Computed values

Calculations on V7Co (Im-3m, No. 229) with r2SCAN yield a D(E) averaged from about 0.2 eV below to about 0.2 eV above EF of 1.225 states/eV per atom. With r²SCAN+D3(BJ), we obtain for Y3Pd2In3 (P-62m, No. 189) (-0.8% biaxial strain in the (0001) plane) a D(E) averaged from about 0.2 eV below to about 0.2 eV above EF of 0.557 states/eV per atom, an energy relative to the unstrained structure of 1.333 meV per atom and a mean biaxial stress (tension positive) of -1.106 GPa. Calculations on ordered PdGe0.5Si0.5 (P21, No. 4) (on the lattice of Ni2GeSi) with vdW-DF3-opt1 yield a D(E) averaged from about 0.2 eV below to about 0.2 eV above EF of 0.259 states/eV per atom. Calculations on RuSi (ruthenium monosilicide) (P4/nmm, No. 129) with TM yield a D(E) averaged from about 0.2 eV below to about 0.2 eV above EF of 0.488 states/eV per atom and an average band velocity magnitude at EF of 3.848 10⁵ m/s. With r²SCAN+rVV10, we obtain for VTe2 (vanadium(IV) telluride) (P63mc, No. 186) (+2.25% biaxial strain in the (0001) plane, other dimensions held) a D(E) averaged from about 0.2 eV below to about 0.2 eV above EF of 0.728 states/eV per atom, a spin polarization near EF of 73.75 % and a largest local spin magnetic moment μ_spin of 1.651 μ_B. With BEEF-vdW, we obtain for CoNi3Sn2 (P-3m1, No. 164) (-2.4% biaxial strain in the (0001) plane) a D(E) averaged from about 0.2 eV below to about 0.2 eV above EF of 0.642 states/eV per atom. Calculations on NiAu2CuSn2 (Immm) with r2SCAN yield a D(E) averaged from about 0.2 eV below to about 0.2 eV above EF of 0.413 states/eV per atom. Calculations on Sc2IrAgAl4 (Amm2, No. 38) with WC yield a D(E) averaged from about 0.2 eV below to about 0.2 eV above EF of 0.450 states/eV per atom. With PBEsol, we obtain for CeCoGeH (P4/nmm) (-2.4% biaxial strain in the (110) plane, other dimensions held) (remark: doubtful: the average over energy may be far from the value at the Fermi level itself, and can even change the other way) a D(E) averaged from about 0.2 eV below to about 0.2 eV above EF of 1.071 states/eV per atom. Calculations on Rb2TlAuH6 (Fm-3m, No. 225) with PBEsol yield a D(E) averaged from about 0.2 eV below to about 0.2 eV above EF of 0.182 states/eV per atom, a Voigt–Reuss–Hill shear modulus of 20.56 GPa, a polycrystalline Young's modulus (Hill) of 49.08 GPa, a Poisson's ratio (Voigt–Reuss–Hill average) of 0.194, an isotropic aggregate VP of 2.904 km s⁻¹ and a transverse wave speed cT in a polycrystalline solid of 1.790 km s⁻¹. With HSE06, we obtain for ordered LaNiSn0.5Si0.5As (P4mm, No. 99) (-0.5% biaxial strain in the (001) plane) a D(E) averaged from about 0.2 eV below to about 0.2 eV above EF of 0.448 states/eV per atom, an energy relative to the unstrained structure of 0.674 meV per atom and a mean biaxial stress (tension positive) of -0.722 GPa. Calculations on PS2 (P-3m1, No. 164) (on the lattice of AsS2) with r²SCAN+D3(BJ) yield a D(E) averaged from about 0.2 eV below to about 0.2 eV above EF of 0.450 states/eV per atom and an average band velocity magnitude at EF of 5.464 10⁵ m/s. With HISS, we obtain for HfRhAgSn (F-43m, No. 216) a D(E) averaged from about 0.2 eV below to about 0.2 eV above EF of 0.132 states/eV per atom, an elastic constant C11 of 160.8 GPa, an elastic constant C12 of 166.7 GPa and an elastic constant C44 of 72.52 GPa. Calculations on Hf4Nb4Mo (I4/mmm, No. 139) (-1.2% uniaxial strain along [100]) with PBEsol yield a D(E) averaged from about 0.2 eV below to about 0.2 eV above EF of 1.472 states/eV per atom, an energy relative to the unstrained structure of 1.326 meV per atom and a uniaxial tensile stress (negative in compression) of -1.754 GPa. Calculations on Hg9Li (Pmmm, No. 47) (on the lattice of Ag9Li) with PBEsol (remark: doubtful) yield a D(E) averaged from about 0.2 eV below to about 0.2 eV above EF of 0.302 states/eV per atom. Calculations on Ni5Ge (C2/m, No. 12) (+2% biaxial strain in the (100) plane) with vdW-DF2 yield a D(E) averaged from about 0.2 eV below to about 0.2 eV above EF of 1.282 states/eV per atom, a spin polarization near EF of -30.63 % and a largest local spin magnetic moment μ_spin of 0.209 μ_B. Calculations on Ni5Sn2 (P4/mmm) with WC yield a D(E) averaged from about 0.2 eV below to about 0.2 eV above EF of 0.438 states/eV per atom. With HSE06, we obtain for Zr2Si (dizirconium silicide) (I4/mcm, No. 140) a D(E) averaged from about 0.2 eV below to about 0.2 eV above EF of 0.357 states/eV per atom. Calculations on VIr4Ni3 (I4/mmm, No. 139) with HSE06 yield a D(E) averaged from about 0.2 eV below to about 0.2 eV above EF of 0.616 states/eV per atom, a Voigt–Reuss–Hill shear modulus of 158.6 GPa, a polycrystalline Young's modulus (Hill) of 406.2 GPa, an elastic constant C11 of 502.1 GPa, an elastic constant C12 of 197.7 GPa and an elastic constant C13 of 247.2 GPa. Calculations on Rh7Zn (Fm-3m, No. 225) with r²SCAN+SOC (remark: doubtful) yield a D(E) averaged from about 0.2 eV below to about 0.2 eV above EF of 1.113 states/eV per atom. With vdW-DF-C09, we obtain for Zr2Rh4NiIr (Cmmm, No. 65) a D(E) averaged from about 0.2 eV below to about 0.2 eV above EF of 0.871 states/eV per atom. Calculations on ScPd2Ga4 (R-3m) with HSE12s yield a D(E) averaged from about 0.2 eV below to about 0.2 eV above EF of 0.290 states/eV per atom. Calculations on Hf4Ni3 (P6/mmm, No. 191) with r²SCAN+rVV10 yield a D(E) averaged from about 0.2 eV below to about 0.2 eV above EF of 0.721 states/eV per atom. With PBEsol, we obtain for MoCoNi2Si5 (Imm2, No. 44) a D(E) averaged from about 0.2 eV below to about 0.2 eV above EF of 0.555 states/eV per atom.